Calculated properties

- orthorhombic ZnRh$_{14}$Mn (space group Amm2): r2SCAN energy of formation -0.07 eV per atom
- monoclinic TiFeLi$_2$O$_4$ (space group Cc): r2SCAN+U energy of formation -2.47 eV per atom
- hexagonal NbSe$_2$ (space group P6$_3$mc): r2SCAN+rVV10 energy of formation -1.01 eV per atom
- triclinic C$_{18}$H$_{14}$I$_2$N$_2$O$_2$ (space group P$\bar{1}$): r2SCAN+rVV10 energy of formation -0.06 eV per atom